Simulation summary

Ca1 La1 (space group P-3m1) was studied in HSE06, where its formation energy per atom equals 0.03 eV per atom.
Hf2 N6 Nb3 Ta1 (space group R32) was studied in WC (remark: doubtful: it includes the strain energy of another functional's geometry), where its formation energy per atom equals -1.72 eV per atom.
Br1 Cs2 I5 Pb2 (space group Amm2) was studied in r2SCAN+SOC, where its formation energy per atom equals -1.32 eV per atom.
Within LDA, Ge1 Mg4 Rh2 Sn1 (space group P-6m2) (remark: doubtful: it includes the strain energy of another functional's geometry) is found to have a formation energy per atom of -0.47 eV per atom.
Ge1 Hf5 N8 (space group R-3m) was studied in LDA (remark: doubtful: it includes the strain energy of another functional's geometry), where its formation energy per atom equals -1.81 eV per atom.
Within vdW-DF2, WAg2Cu (space group I4/mmm) (remark: doubtful: it includes the strain energy of another functional's geometry) is found to have a formation energy per atom of 0.91 eV per atom.
Nb1 Rh2 (space group Cmcm) was studied in PBEsol, where its formation energy per atom equals -0.43 eV per atom.
Within PBEsol+D3(BJ), In6Te5S (space group Cm) is found to have a formation energy per atom of -0.28 eV per atom.